Calculated properties

DFT (PBEsol) gives the (110) surface plane of stishovite (SiO₂) (11.9 Å thick) a surface energy of 1.31 J/m². As measured, SiO2 (phase not stated) has a mean surface energy of 0.287 J/m².
PET-OMat-S (machine-learned potential) gives Vac_Si× (next to 4 Si) in ordered Ge₀.₂₅Si₀.₇₅ (#10) (32-atom supercell, Ge-rich conditions) a formation energy of 3.55 eV.
DFT (PBE) predicts that Liᵢ× in LiMgN (#44) (24-atom simulation cell, -2.4% equibiaxial strain parallel to (110)) has a largest shift of a host atom of 0.131 Å.
DFT (PBE) gives the (101̄0) surface plane of Re₂N (#194) (7.4 Å thick) (remark: doubtful: it includes the strain energy of another functional's geometry) a surface energy of 2.82 J/m².
DFT (PBEsol) gives SnHfSe₃S (#1) a volume of 22.2 Å³ per atom.
DFT (LDA) gives Sn2Ge2SeTe3 (Pm) a calculated widest gap near the Fermi level of 0.358 eV and a calculated gap between filled and empty levels of 0.358 eV.
PBE+D3(BJ) predicts that PtTiSe₂Te₂ (#6) has a density of states within about 0.4 eV of the Fermi level of 0.290 states/eV per atom.
DFT (PBE) gives a thin film exposing the (112̄0) face of ordered Ga₀.₅Al₀.₅P₀.₅Sb₀.₅ (slab thickness of about 8 Å, indexed in the ordered cell, Sb atoms nearest the surface replaced with N) a calculated band gap of 1.30 eV.
SevenNet-l3i5 (machine-learned potential) gives ordered In₀.₇₅Ga₀.₂₅Te (#121) a volume of 32.6 Å³ per atom.
rSCAN gives Li₄GeS₃O (#36) (remark: doubtful: it includes the strain energy of another functional's geometry) a formation energy of -1.40 eV per atom.
DFT (PBEsol) gives Cuᵢ× in wurtzite GaN (36-atom supercell, Ga-rich conditions) a formation energy of 5.65 eV.
DFT (PBEsol) gives ordered Si₀.₅Ge₀.₅ (#166) a volume of 21.4 Å³ per atom.
WC gives bcc Nb a density of states within about 0.4 eV of the Fermi level of 1.356 states/eV per atom.
CHGNet 0.3.0 (machine-learned potential) gives ordered Al₀.₇₅In₀.₂₅P (#215) a transverse speed of sound in a polycrystal of 2.137 km/s and an elastic Debye temperature of 257.5 K.
SCAN predicts that Hg substituting for Al in In2AlAs2Sb (P3m1) (1 in 4) has a calculated gap between filled and empty levels of 0.000 eV.
revPBE gives ordered Hf₀.₆Zr₀.₄N (#166) a density of states within about 0.4 eV of the Fermi level of 0.306 states/eV per atom.
DFT (LDA) gives the (010) surface plane of TiO₂ (#62) (7.4 Å thick) an ionization energy of 8.04 eV. Measurements on TiO2 (anatase, I41/amd) find an ionisation energy of 7.3 eV (valence band maximum relative to vacuum).
PW91 predicts that ordered TlBr₀.₂₅Cl₀.₇₅ (#221) has a formation energy of -1.23 eV per atom.
SevenNet-l3i5 (machine-learned potential) gives Vac_Cu× in Cu₂CaO₃ (#59) (24-site supercell, all Δμ = 0 relative to the elemental phases) a formation energy of 1.06 eV.
DFT (PBE) gives the (110) surface plane of α-Sn (#227) (slab thickness 9.4 Å, H-passivated) an electron affinity of 4.33 eV.
DFT (PBE) gives the (010) surface plane of ordered Ta₀.₅Nb₀.₅Sb (#44) (3.7 Å thick) a surface energy of 1.23 J/m².
DFT (PBE) gives Pb4HfZrSn2O12 (Amm2) an electron effective mass of 0.44 electron masses.
DFT (PBEsol) gives NiFeMn (#156) a formation energy of 0.01 eV per atom.
DFT (PBEsol) gives a neutral Ag-on-As antisite in Ag3AsS3 (R3c) (28-atom cell, from the pure elements) a formation energy of 1.58 eV.